Calculated properties

Ga (space group Cmce) / DFT-r2SCAN / resistivity–mean free path product along the worst axis 61.4 ×10⁻¹⁶ Ω m²
NaBrO3 (space group P213) / DFT-r2SCAN / bulk/shear modulus ratio 1.73 / compressional wave velocity 4.13 km s⁻¹ / shear wave velocity 2.36 km s⁻¹ / average elastic wave velocity vm 2.62 km s⁻¹ / θ_Debye 318 K / amorphous limit of the lattice thermal conductivity 0.82 W/(m K); vs experiment: longitudinal speed of sound 3.954 km/s (cubic, single crystal, 298 K, Hill average of single-crystal constants, adiabatic, ultrasonic pulse), transverse speed of sound 2.235 km/s (cubic, single crystal, 298 K, Hill average of single-crystal constants, adiabatic, ultrasonic pulse), Debye temperature 247 K